Relaxed structures from a DFT study of an O vacancy holding one H in amorphous InGaZnO4 of low density (5.24 g/cm³)

They can include metastable forms and reference structures, such as a clean host or a free molecule. Learned potentials proposed many of the starting structures, and made any amorphous part.

A periodic cell (Ga24HIn24O95Zn24, charge +1), relaxed in r2SCAN:
168
Lattice="13.4749 0 0 0 13.4749 0 0 0 13.4749" pbc="T T T"
O 8.296 3.645 0.149
O 9.179 12.321 0.106
In 6.999 5.458 0.31
O 5.489 7.274 0.426
O 10.737 1.324 0.48
O 2.888 5.408 0.485
Zn 12.115 5.776 0.564
O 13.334 0.094 0.658
O 1.294 8.803 0.676
O 11.671 3.905 1.016
Zn 10.506 8.63 1.013
O 2.769 0.461 1.105
In 1.481 6.835 1.17
O 10.79 6.792 1.429
In 9.707 2.899 1.502
O 8.913 9.541 1.649
O 1.472 3.555 1.79
Zn 8.628 13.04 1.752
Ga 1.182 13.094 1.781
Zn 11.851 0.623 1.874
Zn 4.774 7.124 2.14
Zn 0.622 9.764 2.114
O 7.699 5.939 2.152
O 12.063 9.258 2.207
O 1.627 11.394 2.2
O 5.062 5.148 2.294
O 13.332 6.105 2.337
O 7.201 11.757 2.349
In 13.124 3.868 2.638
O 8.917 1.206 2.671
In 3.22 4.347 2.662
Zn 9.503 5.919 2.661
O 2.896 7.186 2.705
Ga 3.303 0.89 2.889
Ga 8.388 10.502 3.085
O 12.551 12.703 3.137
O 12.148 2.014 3.285
O 9.705 3.975 3.305
In 12.007 7.424 3.344
In 11.556 10.925 3.315
O 9.704 11.851 3.286
O 1.616 0.297 3.509
O 3.676 2.531 3.514
O 4.844 0.153 3.592
In 6.531 5.264 3.746
Ga 6.155 12.371 3.698
Zn 8.243 2.537 4.009
O 6.576 3.25 4.136
O 10.151 7.017 4.119
O 0.544 9.85 4.114
O 5.207 7.302 4.239
In 1.51 11.722 4.286
O 5.54 10.745 4.399
Ga 3.306 6.994 4.482
Zn 9.325 13.457 4.455
Zn 5.231 1.994 4.57
O 13.029 4.269 4.684
O 2.958 5.177 4.709
In 12.664 0.548 4.803
O 8.222 9.671 4.778
In 11.035 3.317 4.887
O 7.385 13.196 4.879
O 11.361 10.022 5.155
O 9.5 1.926 5.339
O 7.732 5.899 5.319
O 12.966 7.347 5.305
In 6.296 8.784 5.31
Ga 0.701 8.754 5.576
O 2.352 7.917 5.69
Ga 9.512 6.345 5.778
O 2.944 11.903 5.76
O 10.881 13.115 5.787
Ga 9.738 9.534 5.939
Ga 4.577 11.151 5.895
O 0.209 12.459 5.889
O 10.873 5.111 6.041
Ga 12.663 5.641 5.962
O 12.252 2.01 6.231
O 5.506 1.441 6.442
Zn 0.358 3.047 6.432
Ga 3.154 4.436 6.389
Ga 6.754 0.093 6.569
O 4.979 4.343 6.629
O 4.65 9.469 6.621
In 11.901 11.469 6.634
O 2.291 2.778 6.68
O 9.704 7.924 6.728
O 1.097 9.89 7.046
O 5.715 12.087 7.021
In 10.089 1.136 7.165
In 6.704 5.589 7.15
O 6.78 7.834 7.175
O 0.047 4.759 7.296
Zn 2.809 8.932 7.313
O 10.171 10.622 7.436
In 1.719 12.033 7.476
Ga 5.575 2.844 7.627
O 8.148 0.344 7.708
O 7.248 3.512 7.782
O 2.66 5.422 7.896
O 8.753 5.777 7.883
Zn 8.564 7.679 8.276
Zn 5.471 8.638 8.33
Ga 2.633 2.018 8.392
O 10.134 2.934 8.419
O 13.094 11.793 8.534
O 2.096 0.262 8.723
Ga 8.752 4.115 8.675
Ga 1.112 4.837 8.806
O 3.466 11.411 8.805
Ga 5.308 11.713 8.78
O 3.602 8.225 8.884
H 13.065 10.91 8.943
O 4.351 2.531 9.009
O 5.929 5.897 9.102
O 10.303 0.3 9.151
In 3.929 6.23 9.336
Zn 10.203 10.292 9.322
O 1.546 3.118 9.402
O 6.016 10.131 9.417
O 12.636 1.474 9.549
Ga 8.313 13.225 9.481
O 6.342 12.93 9.656
Zn 12.111 13.082 9.655
Ga 10.937 2.056 9.812
O 8.753 8.769 9.827
O 0.333 5.939 9.944
O 8.777 11.514 10.005
O 8.316 4.355 10.429
Ga 7.57 10.192 10.359
In 2.684 12.332 10.521
Zn 0.581 2.029 10.665
Zn 6.935 5.736 10.741
Zn 3.489 8.955 10.742
O 3.275 5.086 10.922
Zn 5.805 0.479 11.122
O 8.309 0.697 11.132
In 4.513 3.417 11.132
O 4.973 7.788 11.164
In 11.816 9.929 11.319
Ga 0.664 6.826 11.426
O 2.42 10.407 11.369
O 10.417 2.376 11.533
O 6.106 2.242 11.584
O 13.277 8.448 11.584
O 11.796 12.903 11.564
O 1.374 0.061 11.739
In 8.132 2.782 11.725
Zn 9.038 8.102 11.718
O 4.07 13.334 11.723
O 2.291 7.648 11.895
O 7.423 9.798 12.145
O 5.709 4.951 12.199
O 7.777 6.798 12.19
In 10 0.184 12.281
O 0.124 2.796 12.319
O 3.037 2.588 12.414
Ga 1.181 9.451 12.417
In 4.052 6.395 12.497
Zn 6.317 8.288 12.487
Ga 13.342 12.694 12.528
O 10.284 9.209 12.647
O 13.351 10.871 12.581
Ga 2.887 0.813 12.772
Zn 11.837 2.693 12.907
O 0.282 5.828 13.008
In 1.572 3.956 13.149
Zn 8.714 10.502 13.414

A periodic cell (Ga24HIn24O95Zn24, charge +1), relaxed in HSE06:
168
Lattice="13.4749 0 0 0 13.4749 0 0 0 13.4749" pbc="T T T"
O 8.318 3.625 0.141
O 9.157 12.332 0.086
In 7.043 5.461 0.277
O 5.503 7.243 0.432
O 10.763 1.315 0.486
O 2.896 5.403 0.486
Zn 12.122 5.768 0.559
O 13.358 0.026 0.68
O 1.261 8.778 0.677
O 11.676 3.899 1.017
Zn 10.514 8.639 1.008
O 2.802 0.458 1.106
In 1.49 6.819 1.168
O 10.797 6.796 1.412
In 9.716 2.872 1.495
O 8.912 9.545 1.637
Zn 8.609 13.027 1.745
O 1.474 3.582 1.821
Ga 1.241 13.066 1.77
Zn 11.903 0.624 1.879
O 7.703 5.885 2.133
Zn 4.768 7.134 2.146
Zn 0.653 9.75 2.138
O 12.06 9.263 2.229
O 1.658 11.376 2.227
O 13.331 6.109 2.325
O 5.021 5.169 2.368
O 7.194 11.746 2.365
In 13.113 3.87 2.634
Zn 9.514 5.903 2.634
O 8.916 1.194 2.66
In 3.212 4.335 2.716
O 2.881 7.231 2.697
Ga 3.323 0.88 2.893
Ga 8.392 10.494 3.076
O 12.545 12.697 3.179
O 12.168 2.013 3.288
O 9.728 3.952 3.285
In 12.007 7.42 3.322
In 11.557 10.926 3.323
O 9.705 11.84 3.279
O 1.645 0.277 3.494
O 3.677 2.519 3.522
O 4.868 0.158 3.582
In 6.544 5.246 3.732
Ga 6.159 12.366 3.714
Zn 8.264 2.539 3.995
O 6.591 3.243 4.112
O 10.163 6.994 4.093
O 0.54 9.869 4.131
O 5.191 7.354 4.236
In 1.486 11.738 4.301
O 5.525 10.763 4.429
Ga 3.3 7.024 4.468
Zn 9.317 13.447 4.451
Zn 5.25 1.992 4.56
O 13 4.298 4.659
O 2.95 5.207 4.717
In 12.632 0.548 4.822
O 8.21 9.671 4.767
In 11.038 3.322 4.889
O 7.384 13.184 4.9
O 11.343 10.054 5.161
O 9.511 1.936 5.34
O 7.729 5.874 5.308
O 12.955 7.369 5.284
In 6.269 8.813 5.307
Ga 0.697 8.769 5.584
Ga 9.504 6.347 5.746
O 2.34 7.927 5.685
O 2.917 11.901 5.774
O 10.861 13.134 5.811
Ga 12.639 5.667 5.936
Ga 9.726 9.542 5.93
Ga 4.552 11.167 5.917
O 0.187 12.466 5.9
O 10.861 5.116 6.03
O 12.268 2.032 6.21
O 5.521 1.459 6.441
Zn 0.362 3.083 6.412
Ga 3.155 4.464 6.392
Ga 6.743 0.095 6.58
O 4.975 4.366 6.639
O 4.637 9.487 6.633
In 11.875 11.487 6.637
O 2.295 2.81 6.67
O 9.695 7.922 6.694
O 5.681 12.112 7.039
In 6.706 5.599 7.14
O 6.772 7.843 7.14
O 1.097 9.894 7.062
In 10.043 1.144 7.169
O 0.056 4.807 7.256
Zn 2.802 8.917 7.322
O 10.16 10.617 7.426
In 1.702 12.047 7.486
Ga 5.559 2.858 7.625
O 8.13 0.343 7.726
O 7.223 3.534 7.795
O 2.667 5.463 7.891
O 8.741 5.78 7.883
Zn 8.559 7.685 8.244
Zn 5.472 8.636 8.323
Ga 2.623 2.019 8.373
O 10.099 2.933 8.414
O 13.056 11.808 8.528
O 2.085 0.27 8.696
Ga 8.732 4.126 8.673
Ga 1.108 4.884 8.763
O 3.466 11.438 8.84
Ga 5.308 11.716 8.797
O 3.608 8.203 8.891
O 4.336 2.539 9.001
H 13.013 10.939 8.953
O 10.302 0.312 9.14
O 5.947 5.954 9.085
O 1.539 3.161 9.341
In 3.952 6.216 9.336
Zn 10.2 10.279 9.311
O 6.028 10.13 9.403
O 12.606 1.532 9.549
Ga 8.316 13.217 9.495
O 6.356 12.911 9.683
Zn 12.128 13.132 9.661
Ga 10.896 2.065 9.808
O 8.748 8.763 9.809
O 0.314 5.895 9.968
O 8.781 11.506 9.999
Ga 7.575 10.188 10.349
O 8.308 4.338 10.431
Zn 0.505 2.223 10.619
In 2.701 12.285 10.57
Zn 6.932 5.727 10.736
Zn 3.474 8.906 10.756
O 3.328 5.069 10.913
O 8.344 0.699 11.139
In 4.523 3.393 11.148
Zn 5.819 0.447 11.16
O 4.973 7.763 11.187
In 11.826 9.883 11.299
Ga 0.67 6.796 11.434
O 2.428 10.369 11.399
O 10.419 2.386 11.536
O 6.118 2.227 11.57
O 13.287 8.417 11.574
O 11.818 12.942 11.569
In 8.134 2.774 11.725
Zn 9.043 8.102 11.692
O 4.086 13.309 11.743
O 1.417 13.442 11.793
O 2.294 7.605 11.905
O 7.43 9.784 12.13
O 5.73 4.929 12.209
O 7.789 6.792 12.183
In 10.021 0.185 12.294
O 3.042 2.572 12.417
O 0.149 2.784 12.357
Ga 1.168 9.429 12.423
In 4.071 6.367 12.504
Zn 6.318 8.278 12.497
Ga 13.35 12.662 12.533
O 10.292 9.198 12.635
O 13.331 10.842 12.553
Ga 2.892 0.793 12.768
Zn 11.839 2.701 12.903
O 0.298 5.801 13.013
In 1.597 3.936 13.19
Zn 8.723 10.501 13.397
